{"formula": "In3P2", "sg": "P-3m1", "xc": "DFT (r2SCAN)", "heat of formation [eV/atom]": 0.02}
{"formula": "CaMgAgY", "sg": "F-43m", "case": "+1.2% uniaxial strain along [110]", "xc": "PET-OMat-S (machine-learned potential)", "lowest optical-branch frequency at the BZ center (negative for an imaginary mode) [cm-1]": 65.05}
{"formula": "tetragonal VGeO4", "sg": "I-4", "case": "-1% axial strain in the [001] direction", "xc": "DFT (r2SCAN)", "lowest optical-branch frequency at the BZ center (negative for an imaginary mode) [cm-1]": 134.2}
{"formula": "tetragonal Fe2CuAl3", "sg": "P4/mmm", "case": "+1.5% axial strain in the [110] direction", "xc": "DFT (r2SCAN)", "remark": "doubtful: the cells may be in different spin or electronic states, so their differences needn't come from the stated change", "lowest optical-branch frequency at the BZ center (negative for an imaginary mode) [cm-1]": 129.2}